rubidium sodium silver antimonide (RbNa₂Ag₃Sb₂) (space group R3̄m) by r2SCAN+rVV10 -> ab-plane hole mass 0.33 m_e, hole effective mass along c 0.77 m_e
ordered LiSn₀.₅Si₀.₅S₂ (space group Cm) by DFT-r2SCAN -> mh* (∥ b) 0.27 m_e, hole effective mass at 5° from the a* axis 0.69 m_e, effective mass of holes at 5° to the c-axis 5.9 m_e